Calculated properties

compound	space group	case	functional	remark	result	measured
Rh2Pd13	P-1	Cu incorporated on the Rh sublattice, 1 out of 4	HSE06 hybrid DFT	doubtful	net spin magnetic moment per cell 15.69 μB; maximum spin magnetic moment on a single atom 1.637 μB	-
(110) Ir3PtAl4 surface	P4/mmm	slab thickness = 6.2 Å	MS-PBEl	-	electron work function 5.0 eV	-
LaCoIn5	P4/mmm	Fe substituting for Co, 1 in 4	DFT (PBEsol)	-	substitutional energy 0.5 eV	-
(010) CsPO2H2 surface	Pnma	slab thickness = 9.9 Å	DFT (PBEsol)	-	IP 5.4 eV	-
BaSi2	Pnma	-	HSE06 hybrid DFT	-	calculated maximum bandgap in the neighbourhood of the Fermi energy 1.116 eV; calculated E_LUMO − E_HOMO 1.116 eV	band gap = 1.3 eV (orthorhombic BaSi2 type, 300 K, indirect)
Y6MoO12	R-3	Hf incorporated on the Y sublattice, 1 out of 12	HSE06 hybrid DFT	doubtful: two programs disagree under PBEsol	substitutional energy -0.4 eV	-
Pb6SSe3Te2	P4mm	neutral Se on the Te site (site 1 of 2), 24-atom cell, μi = μi(pure element)	MS-PBEl	doubtful: it includes the strain energy of another functional's geometry	E_f -0.3 eV	-
(001) SrNiSi surface	P2_13	slab thickness = 9.4 Å	HSE06 hybrid DFT	-	calculated energy band gap 0.0 eV	-
orthorhombic BaVS3	-	-	HISS	-	maximum spin magnetic moment on a single atom 1.113 μB	-
SrSnS3	R-3	(11-20) surface, 10.2 Å film	r2SCAN meta-GGA	-	mean distance to the closest neighbouring atom 2.593 Å; film thickness t from the outermost nuclear positions 9.537 Å; minimum distance between any two atoms 2.420 Å	-
(100) ordered PbS0.75Se0.25 surface	Pmmn	slab thickness = 8.4 Å	WC	doubtful: it includes the strain energy of another functional's geometry	surface formation energy 0.4 J/m²	-
(100) MgHfZn surface	P4/nmm	slab thickness = 8.0 Å	DFT (PBEsol)	-	electron work function 3.6 eV	-
(100) MgZn2SSe2 surface	I-4m2	slab thickness = 4.0 Å	HSE06 hybrid DFT	-	mean distance to the closest neighbouring atom 2.344 Å; film thickness t from the outermost nuclear positions 3.870 Å; minimum distance between any two atoms 2.254 Å	-
(110) V2MoSi surface	Ama2	slab thickness = 9.6 Å	OFR2	-	electron work function 4.1 eV	-
PtPd2Cu	Cmcm	(001) surface, 3.8 Å film	r2SCAN meta-GGA	-	electron work function 5.2 eV	-
CaGaAl2	Pnma	-	HSE06 hybrid DFT	-	DOS within ~0.4 eV of EF 0.227 states/eV per atom	-
(110) In3As2Sb surface	Cmc2_1	slab thickness = 4.3 Å	DFT-LDA	-	electron affinity (EA) 3.6 eV	-
Hf5Ta2C7	P-1	neutral Hf-on-Ta antisite, 28-atom cell, from the pure elements	HSE06 hybrid DFT	doubtful: it includes the strain energy of another functional's geometry	E_f -0.5 eV	-
SrCu3Si2	P63/mmc	(10-10) surface, 10.4 Å film	vdW-DF-cx	doubtful: it includes the strain energy of another functional's geometry	surface formation energy 1.7 J/m²	-
Ir5RhCo8	C2	-	DFT (PBEsol)	-	DOS within ~0.4 eV of EF 1.327 states/eV per atom; spin polarization ratio near the Fermi energy -16.03 %; maximum spin magnetic moment on a single atom 1.665 μB; ΔH_mix relative to Ir3Co4 (Imm2) and Rh3Co4 (Imm2) 1.675 meV atom⁻¹	-
Rh2PtCuAl8	C222	neutral Cu on the Pt site, 48-atom cell, μi = μi(pure element)	TM	doubtful: it includes the strain energy of another functional's geometry	E_f 1.4 eV	-
La2AuGa7	P-4m2	neutral interstitial La, 30-atom cell, μi = μi(pure element)	DFT (PBEsol)	doubtful: the cell, or its vacuum, may be too small for this result	E_f 3.2 eV	-
YScAlN3	Cm	-	DFT-LDA	-	calculated energy band gap 0.5 eV	-
Na3AuO2	P42/mnm	Mn substituting for Au, 1 in 8	HSE06 hybrid DFT	-	length of lattice vector a 9.699 Å; c-axis lattice parameter 4.583 Å; mean dopant-site bond length (CN = 2) 1.833 Å; volume change per atom 0.015 %	-
CaB2C2	I4/mcm	(100) surface, 5.3 Å film	HSE12	-	calculated Eg (direct) 3.024 eV	-
Sc8InS4	I4/m	-	BLYP	-	DOS within ~0.4 eV of EF 0.732 states/eV per atom	-
FeMn2CoNi8	P-31m	-	HSE06 hybrid DFT	-	volume per atom 12 A^3/atom	-
Ga5AlAs5Sb	Cm	Bi substituting for Sb, 1 in 4	DD-r2SCANH	-	calculated maximum bandgap in the neighbourhood of the Fermi energy 1.240 eV; calculated E_LUMO − E_HOMO 1.240 eV	-
Au8Cu3	C2/m	neutral interstitial H, 33-atom simulation cell, Cu-rich chemical potentials	r2SCAN meta-GGA	-	E_f 0.7 eV	-
Ru3ZnSi2	P4/mmm	(110) surface, 8.2 Å film	MS-PBEl	-	DOS within ~0.2 eV of EF 0.703 states/eV per atom	-
Tl2BiAsTe4	P2/m	-	HISS	-	calculated maximum bandgap in the neighbourhood of the Fermi energy 0.500 eV; calculated E_LUMO − E_HOMO 0.500 eV	-
NiSiP2	P-4m2	-	optB86b-vdW	-	DOS within ~0.4 eV of EF 0.413 states/eV per atom	-